DFT results

PtSiP [P21/c], element: Pt / harmonic phonons in HSE06 (as a correction to r²SCAN's) / lowest zone-center optical phonon frequency (HSE06, imaginary shown as negative) 99 1/cm / ω<sub>max</sub>(Γ) (HSE06, no LO-TO splitting) 492 1/cm / HSE06 frequency of the lowest cell-doubling zone-boundary mode (imaginary modes shown as negative) 65 1/cm / HSE06 imaginary soft-mode frequency (most negative value, 0 if none) 0 1/cm / highest HSE06 phonon frequency 496 1/cm / HSE06 mean phonon frequency ⟨ω⟩ 280 1/cm
Pb2TiGeO6 [P4mm] / HSE06 hybrid DFT / average volume per atom 13.3 A^3/atom
(110) N<sub>4</sub>ScZr<sub>4</sub> surface [I4/m] / r2SCAN meta-GGA / work function 2.65 eV
dimagnesium silicate [R-3] / HSE06 hybrid DFT / calculated band gap E<sub>g</sub> 6.04 eV; vs experiment: Mg2SiO4 (forsterite, Pnma): band gap = 8.4 eV (single crystal)
BiLa<sub>3</sub>O<sub>7</sub> [Cmcm] / r2SCAN meta-GGA / average volume per atom 15.7 A^3/atom
(10-1) C<sub>5</sub>NNb<sub>6</sub> surface [C2/m] / r2SCAN meta-GGA / surface energy per unit area 1.55 J m-2
Ti2CN [R-3m], gap: HSE06, wavelength: 220, period: 114, width: 34, height: 171 / Meep, on r²SCAN / WGP extinction ratio at λ = 220 nm 28.1 dB / WGP transmittance T at λ = 220 nm 30 %
Cs<sub>2</sub>In<sub>2</sub>S<sub>3</sub>Te [C2/c] / r²SCAN+rVV10 / average volume per atom 34.7 A^3/atom
AlFe<sub>2</sub> [P-3m1] / r2SCAN meta-GGA / magnetic moment per atom 1.60 μB/atom
GaLaO<sub>6</sub>SnSr [Pc], wavelength: 193, thickness: 2000, diameter: 50, bias: 3, gap: HSE06, bands: semilocal / HSE06, with r²SCAN's spin-orbit correction / calculated absorber energy bandgap (E<sub>g</sub>) in the photodiode 4.42 eV
La4B6O15 [C2/c] / HSE06 hybrid DFT / calculated band gap E<sub>g</sub> 6.53 eV
B<sub>2</sub>MoS<sub>4</sub> [P-3m1] / r²SCAN+rVV10 / D<sub>calc</sub> 3.74 g/cm³ / energy relative to competing phases 14 meV/atom / atomisation energy per atom 5.11 eV/atom
TaZn2Ga [P4/mmm] / r2SCAN meta-GGA / D<sub>calc</sub> 10.67 g/cm³ / energy relative to competing phases -4 meV/atom / atomisation energy per atom 3.62 eV/atom / electronic DOS g(E<sub>F</sub>) 0.18 per eV per atom
(0001) KPt<sub>2</sub>S<sub>3</sub> surface [R-3m] / r²SCAN+rVV10 / surface energy per unit area 0.29 J m-2
As<sub>2</sub>HfSc [P4/mmm] / r2SCAN meta-GGA / magnetic moment per atom 0.00 μB/atom
(103) Ru<sub>3</sub>ScTi<sub>2</sub> surface [P4/mmm] / r2SCAN meta-GGA / work function 4.32 eV
CoO<sub>6</sub>Pb<sub>2</sub>Te [P2<sub>1</sub>/c] / r²SCAN+U / magnetic moment per atom 0.00 μB/atom
Ca<sub>3</sub>F<sub>14</sub>H<sub>4</sub>O<sub>12</sub>Tm<sub>12</sub> [P-3m1] / r2SCAN meta-GGA (remark: 4f moments left out) / magnetic moment per atom 0.00 μB/atom
CaIrSi<sub>3</sub> [I4mm], spin-orbit: if heavy / Eliashberg theory (on r²SCAN's linear response, with PBEsol's spin-orbit correction) / intrinsic coherence length ξ<sub>0</sub> (r²SCAN, SOC-corrected where applicable) 133 nm / relative spread of the superconducting gap over the Fermi surface (r2SCAN, with any SOC correction) 40 % / λ⟨ω²⟩ (r2SCAN, with any SOC correction) 414 meV²
CdPrRbS<sub>3</sub> [P6<sub>3</sub>mc] / DD-RSH-CAM (remark: 4f levels left out) / calculated DD-RSH-CAM minimum direct gap minus fundamental gap 0.00 eV
AsGaGe<sub>2</sub> [R3m] / r²SCAN with the gap of HSE06, with independent particles / extinction coefficient κ of the film at a wavelength of 365 nm 1.62 / film refractive index at 365 nm 3.91
Al<sub>3</sub>Be<sub>2</sub>Mn<sub>2</sub>Rh<sub>5</sub>Se<sub>16</sub> [P2/m] / r2SCAN meta-GGA / ΔE<sub>f</sub> -0.75 eV/atom
Ga<sub>2</sub>GeSe [R3m] / HSE06 hybrid DFT / average volume per atom 24.3 A^3/atom
Cd<sub>2</sub>O<sub>8</sub>Pb<sub>3</sub> [P4<sub>3</sub>32] / HSE06 hybrid DFT / calculated minimum vertical gap between the valence and conduction bands 1.60 eV